DFT results

SevenNet-0 (machine-learned potential) run on Cu2CdGeSTe3 (Cm) finished: lowest q = 0 optical phonon frequency ν_opt (minus sign if imaginary) = 37.54 cm⁻¹
r2SCAN run on ScRhCuAu (Pmmm) finished: calculated VBM–CBM gap = 0.00 eV
MACE-MPA-0 (machine-learned potential) run on Li2LaInO4 (I-42m) finished: C44 = 23.45 GPa, VRH Poisson's ratio = 0.348, polycrystalline P-wave velocity = 4.792 km/s, transverse wave speed c_T in a polycrystalline solid = 2.315 km/s, elastic-constant Debye temperature T_D = 330.1 K
LDA run on Sc2GeSe (R-3m) finished: near-Fermi-level density of states (DOS, window half-width ≈ 0.2 eV) = 0.254 states/eV per atom, ⟨v_F⟩ = 5.024 10⁵ m/s
r2SCAN run on InGa2P3 (I-4m2), 2 GPa (remark: without LO-TO splitting) finished: maximum zone-center phonon frequency (no LO-TO splitting) = 374 cm⁻¹
PBEsol run on Zn2SiO4 (I-42m) finished: lowest q = 0 optical phonon frequency ν_opt (minus sign if imaginary) = 138.0 cm⁻¹, average high-frequency dielectric constant = 3.258, n_∞ (orientational average) = 1.805, refractive index difference n_e − n_o = -0.007; vs measured: Zn2SiO4 (willemite, R-3): refractive index = 1.691 (at 589 nm), size of the birefringence = 0.03 (at 589 nm)
HSE12s run on ZnMoN2 (P6_3/mmc), biaxially strained by +1.5% in the (10-10) plane, cell otherwise fixed finished: calculated VBM–CBM gap = 0.78 eV
GAM run on CdSe (P4_2/mnm) (remark: doubtful) finished: static dielectric constant κ = 11.9; vs measured: CdSe (P63mc): static permittivity = 10.2 (300 K, for longitudinal acoustic mode)